First-principles data

We ran RPBE//rev-vdW-DF2 on the reaction W(cyclo[CCHCHCHCH])(Cp)* → W(Cp)* + cyclo[CCHCHCHCH]* on W(110) (remark: this method puts whole depositions too far uphill) and found that its surface reaction energy ΔE, each adsorbate in its own cell is 0.27 eV.
We ran DFT-r2SCAN on a Zn atom (with a share of the trapped electrons; neighbours O at 2.05, 2.16, 2.17 and 2.24 Å; nearest metal Ga at 2.58 Å; 1.93 Å from the defect) at an O vacancy (charge 0; the missing O was bonded to 2 Ga and 1 Zn; nearest metals Ga at 1.3 Å, Zn at 1.9 Å, Ga at 2.5 Å, Ga at 3.1 Å and Zn at 3.4 Å) in InGaZnO4 in the amorphous phase (remark: not checked against measurements; a learned potential made the glass; with the core hole its sign may differ) and found that its initial-state ΔBE(Zn 1s) vs. the Zn mean in the defect-free film is 0.15 eV and its initial-state ΔBE(Zn 1s) vs. the same atom without the defect is 0.56 eV.
We ran rev-vdW-DF2 on a single Au_ad on Si(111) with all top-layer Si atoms singly H-terminated (remark: the same calculation in r2SCAN+rVV10 missed its lab check on metal adatoms; it has partly or wholly broken a bond of the surface) and found that its E_ads (vs. isolated atom, negative = bound) is -1.375 eV.
When Mo at the Ga position (Mo_Ga) in α-GaN (charge +1, 2 unpaired electrons, no free-carrier scattering, 1e20 defects/cm³) is calculated with HSE06 (partly with r²SCAN force constants) + T-matrix and Boltzmann transport (remark: the same calculation in r2SCAN missed its lab check on dopants that give free carriers; leaves out scattering by the defect's spin or reorientation; from a small supercell, whose images affect the defect strongly), the mean inverse phonon lifetime at 1 THz from the defect mass difference alone is 0.0064 ns⁻¹, the mean inverse phonon lifetime at 1.5 THz from the defect mass difference alone is 0.035 ns⁻¹, the mean inverse phonon lifetime at 2 THz from the defect mass difference alone is 0.12 ns⁻¹, the mean inverse phonon lifetime at 3 THz from the defect mass difference alone is 0.94 ns⁻¹, the mean inverse phonon lifetime at 4 THz from the defect mass difference alone is 7.3 ns⁻¹ and the mean inverse phonon lifetime at 6 THz from the defect mass difference alone is 11 ns⁻¹.
We ran harmonic transition-state theory on rev-vdW-DF2 on the decomposition of surface-bound N2H4 to surface-bound NH2NH and H on Rh(111) with 4.0 coadsorbed Cl atoms per nm² (1.01 nm² cell) (remark: this method missed its lab check on clean surfaces' barriers) and found that its log10 of the rate constant of the forward reaction in s⁻¹ at 200 °C is 4.4, its log10 of the rate constant of the forward reaction in s⁻¹ at 300 °C is 5.9, its log10 of the rate constant of the forward reaction in s⁻¹ at 400 °C is 7.0 and its base-10 logarithm of the per-site reverse rate constant in s⁻¹ at 300 °C and unit coverages is 5.4.
When gaseous ZrF3(NH2)⁺ (doublet, cation of: amidotrifluorozirconium) is calculated with ωB97X-D3(BJ), the Hirshfeld charge of the zirconium atom is 1.21 e, the q_Hirshfeld per F atom is -0.21 e, the Hirshfeld charge of the amido ligand is 0.42 e, the Hirshfeld spin population on the Zr atom is 0.04, the Hirshfeld Nα − Nβ for each F atom is 0.00 and the Hirshfeld spin population of the amido group is 0.95.
We ran transition-state theory on r²SCAN+rVV10 on the reaction MoO2Br* + H2 → MoHO2* + HBr on N-bound MoO2Br fragment from the reaction of MoO2Br2 with surface N-H (byproduct HBr) on amorphous Si3N4 having 4.3 NH2 and 4.3 NH per nm² (1.16 nm² cell, gas at 10 Pa) (remark: not checked against measurements; its edge-sharing tetrahedra may be unusually reactive; one patch of a glass that a learned potential made; the adsorbed by-product has given its proton to another atom; the precursor's own reaction is doubtful; the slab has a lower form) and found that its log10 of the reverse rate constant in s⁻¹ at 250 °C is 8.4, its Ea for desorption of the gaseous product (Arrhenius, 250 °C) is 0.70 eV, its log10 of the pre-exponential of the product desorption step in s⁻¹ at 250 °C is 15.6 and its log10[k_des(product) (s⁻¹)] at 250 °C is 8.8.
When the reaction Ni(CH2CHCH2)(Cp)* + H* → Ni(CH2CHCH2)* + CpH* on Ni/Si-terminated NiSi(010) (axes b < a < c) is calculated with rev-vdW-DF2 (remark: this method puts whole depositions too far uphill), the surface reaction energy ΔE, each adsorbate in its own cell is -2.34 eV.
When the reaction N-H* + RuO4 → N-RuO3(OH)* on AlN(0001) surface terminated by NH2 on three quarters of the top Al and by NH3 on the remaining quarter (1.00 nm² cell, gas at 10 Pa) is calculated with transition-state theory on r²SCAN+rVV10 (remark: this method missed its lab check on sticking probabilities; the polar slab has an unscreened field; the product can fall back, so it assumes a further step that takes 1 s), the log10 of the net turnover frequency in s⁻¹ at 150 °C, neglecting competing reactions is -24.5, the log10 of the net turnover frequency in s⁻¹ at 250 °C, neglecting competing reactions is -22.3, the log10 of the net turnover frequency in s⁻¹ at 350 °C, neglecting competing reactions is -20.8 and the log10 of the net turnover frequency in s⁻¹ at 450 °C, neglecting competing reactions is -19.7.
We ran PBEsol on rescaled r²SCAN geometries on an isolated 1.77 nm thick (001) slab of tetragonal As1 Nb1 (I4_1md) (12 atomic layers, unlike faces with the top one Nb-terminated, with 8.3 F atoms/nm² adsorbed in an ordered layer on the top face, 300 K, current along the less conductive in-plane <100> axis) (remark: not checked against measurements) and found that its ballistic conductance per unit width at E − EF = -0.2 eV is 6.87 G₀/nm, its ballistic conductance per unit width at E − EF = -0.1 eV is 6.00 G₀/nm, its ballistic conductance per unit width at E − EF = +0.1 eV is 4.08 G₀/nm and its ballistic conductance per unit width at E − EF = +0.2 eV is 3.63 G₀/nm.
We ran harmonic transition-state theory on optB88-vdW//rev-vdW-DF2 on the decomposition of surface-bound IrF6 to surface-bound IrF5 and F on Ir(111) with 7.8 coadsorbed Si atoms per nm² (1.03 nm² cell) (remark: the same calculation in rev-vdW-DF2 missed its lab check on clean surfaces' barriers; the surface itself rearranges; may be too fast, as any rise to the separated fragments isn't counted; further bonds break past the saddle) and found that its reactive sticking coefficient at 300 °C (log10) is 0.0.
We ran transition-state theory on rev-vdW-DF2//r²SCAN+rVV10 on the reaction [C4H9O3P]H* + Hf(NEtMe)4 → [C4H9O3P]Hf(NEtMe)3* + HNEtMe (Hf(NEtMe)4 = tetrakis(ethylmethylamido)hafnium) at a full inhibitor layer of butylphosphonic acid (bound by BuPO3H2 + OH* → PC4H10O3* + H2O; 3.4 per nm²), less one molecule per cell, on amorphous SiO2 with 4.1 OH per nm² (1.45 nm² cell, gas at 10 Pa) (remark: not checked against measurements; an upper limit; one patch of a glass that a learned potential made; the slab has a lower form; with estimated vibrations) and found that its log10 of the reactive sticking probability at 250 °C is 0.0.
We ran DFT-PBEsol on the [001]-oriented step edge on the (110) face of Mo1 Si2 (C11b structure, unreconstructed, one layer high, from the vicinal (210) surface with terraces 6.8 Å wide, mean over the Mo atoms with 8 neighbours within 3.13 Å) and found that its displacement Δz from the ideal bulk site along the outward normal of the vicinal surface is -0.08 Å, its average relative bond-length change Δd/d_bulk is -1.1 % and its centre of gravity of the occupied d states referenced to the Fermi energy is -2.33 eV.
When the F–vacancy complex (F_O–V_O) in monoclinic Hf1 O4 Zr1 (Pc) (an ordered alloy, in its lowest form at each charge) is calculated with DFT-HSE06 (remark: its two charges lie on unlike sites or axes; not checked against measurements), the (0/3−) thermodynamic transition level above the valence band edge is 5.11 eV, the shift per unit pressure of the (0/-3) defect level measured from the valence band edge, ET − EV is 15 meV/GPa and the pressure coefficient of EC − ε(0/-3) is -4 meV/GPa.
When an O vacancy (V_O) in hafnon (HfSiO4) (charge -3, spin 1/2, about Cs symmetry, nucleus: O with 1 Si at 1.78 Å and 2 Hf at 2.05 to 2.17 Å, 3.79 Å from the atom with the most spin, mean of 2 alike) is calculated with DFT-HSE06 (remark: the state is in doubt), the l = 1 component of the spin population in the atom's PAW sphere is 0.006 electrons.
We ran HSE06 (partly with r²SCAN force constants) + T-matrix and Boltzmann transport on Mn at the Al position (Mn_Al) in α-Al2O3 (R-3c) (charge +1, 3 unpaired electrons, no free-carrier scattering, averaged over directions) (remark: the same calculation in r2SCAN missed its lab check on dopants that give free carriers; the defect's scattering is probably a little low; leaves out scattering by the defect's spin or reorientation) and found that its phonon thermal conductivity at 300 K and a defect density of 1 × 10¹⁷ cm⁻³ is 37.3 W m⁻¹ K⁻¹, its lattice thermal conductivity at 300 K for a defect concentration of 1 × 10¹⁸ cm⁻³ is 37.3 W m⁻¹ K⁻¹, its lattice thermal conductivity κl (300 K, 1e19 defects/cm³) is 37.0 W m⁻¹ K⁻¹, its lattice thermal conductivity at 300 K for a defect concentration of 1 × 10²⁰ cm⁻³ is 34.5 W m⁻¹ K⁻¹ and its phonon thermal conductivity at 300 K and a defect density of 1 × 10²¹ cm⁻³ is 24.3 W m⁻¹ K⁻¹.